{"formula": "ZrNbAlC", "sg": "#164", "xc": "BEEF-vdW", "density of electronic states g(E) within roughly 0.2 eV on either side of the Fermi level [states/eV per atom]": 0.347}
{"formula": "HfZr2GeO8", "sg": "#35", "xc": "PBEsol", "ε(0)": 46.3}
{"formula": "wolframite-type ScTaO4", "sg": "P2/c", "case": "-3% uniaxial strain along [010]", "xc": "PBEsol", "energy relative to the unstrained structure [meV per atom]": 5.487, "uniaxial normal stress (compression negative) [GPa]": -5.067}
{"formula": "SrPtH4", "sg": "#71", "case": "at the lattice parameters of CaPtH4", "xc": "r2SCAN", "calculated band gap [eV]": 1.66}
{"formula": "ordered Sn0.875Si0.125", "sg": "#160", "case": "-0.75% equibiaxial strain in (11-20)", "xc": "PBEsol", "frequency of the lowest Γ-point optical mode (negative values denote imaginary frequencies) [cm-1]": 28.13}
{"formula": "Hf2ZrVN4", "sg": "#25", "xc": "LDA", "calculated band gap [eV]": 0.00}
{"formula": "SrHg3Ga", "sg": "I4mm", "case": "+1.5% uniaxial strain along [100]", "xc": "r2SCAN", "frequency of the lowest Γ-point optical mode (negative values denote imaginary frequencies) [cm-1]": 19.52}
{"formula": "Ca2BeSbBi", "sg": "#36", "xc": "r2SCAN", "frequency of the lowest Γ-point optical mode (negative values denote imaginary frequencies) [cm-1]": 55.87, "average lattice thermal conductivity at 300 K [W/m·K]": 1.825, "average lattice thermal conductivity of the isotopically pure crystal at 300 K [W/m·K]": 1.835}
{"formula": "MgPt4AgSb", "sg": "#123", "xc": "HSE12+SOC", "cell volume per atom [Å³/atom]": 17.0}
{"formula": "GaAl2B2Sb5", "sg": "#160", "xc": "PBEsol", "frequency of the lowest Γ-point optical mode (negative values denote imaginary frequencies) [cm-1]": 35.92}
{"formula": "HfSSe", "sg": "P3m1", "case": "-3% biaxial strain in the (0001) plane", "xc": "HSE06+D3(BJ)", "calculated lowest direct bandgap [eV]": 2.171}
{"formula": "CoNiW2Sb4", "sg": "#164", "xc": "LDA", "E_f [eV/atom]": 0.16}
{"formula": "ordered In0.5Al0.5P", "sg": "#115", "measured": "In0.5Al0.5P (alloy, F-43m): smallest direct gap = 2.61 eV (film, 6e+17 carriers per cm³, p-type cladding layer in laser structure, photoreflectance)", "xc": "DD-r2SCANH", "calculated lowest direct bandgap [eV]": 2.339}
{"formula": "LiMn3S4F2", "sg": "P-3m1", "xc": "LDA", "density of electronic states g(E) within roughly 0.2 eV on either side of the Fermi level [states/eV per atom]": 0.397, "spin polarisation in the vicinity of the Fermi level [%]": 65.00, "largest on-site spin moment [μB]": 4.205}
{"formula": "Y2PtAl", "sg": "#38", "xc": "AM05", "remark": "doubtful: it includes the strain energy of another functional's geometry", "E_f [eV/atom]": -0.78}
{"formula": "VHf2NbC4", "sg": "#65", "case": "at the lattice parameters of VTa2NbC4", "xc": "PBEsol", "density of electronic states g(E) within roughly 0.2 eV on either side of the Fermi level [states/eV per atom]": 0.367}
{"formula": "MgTl2ZnF6", "sg": "#225", "xc": "PET-MAD-S 1.6 (machine-learned potential)", "cell volume per atom [Å³/atom]": 13.7}
{"formula": "CdMg2S2Se", "sg": "#160", "case": "at a pressure of 2 GPa", "xc": "r2SCAN+D4", "calculated band gap [eV]": 2.23}
{"formula": "Y2Ga", "sg": "#139", "xc": "HSE06", "bulk modulus K [GPa]": 55}
{"formula": "InAl4BiSb4", "sg": "#8", "xc": "LDA", "remark": "doubtful: the result may owe much to the strain of another method's geometry", "calculated band gap [eV]": 0.54}
{"formula": "Y4RuAg3", "sg": "P4/mmm", "xc": "LDA", "cell volume per atom [Å³/atom]": 21.1}
{"formula": "coesite (silicon(IV) oxide)", "case": "+1% equibiaxial strain in (010)", "measured": "unstrained SiO2 (amorphous): electronic permittivity = 2.25; unstrained SiO2 (coesite, C2/c): refractive index = 1.6 (at 589 nm)", "xc": "PBEsol", "frequency of the lowest Γ-point optical mode (negative values denote imaginary frequencies) [cm-1]": 70.68, "orientationally averaged electronic relative permittivity ε_r,∞": 2.669, "static refractive index n(0) averaged over directions": 1.634}
{"formula": "Gd3HfO", "sg": "#115", "xc": "HSE06", "remark": "doubtful: the cells may be in different spin or electronic states, so their differences needn't come from the stated change", "density of electronic states g(E) within roughly 0.4 eV on either side of the Fermi level [states/eV per atom]": 0.604}
{"formula": "Mg2SnSe4", "sg": "I-42m", "xc": "HSE06", "bulk modulus K [GPa]": 26}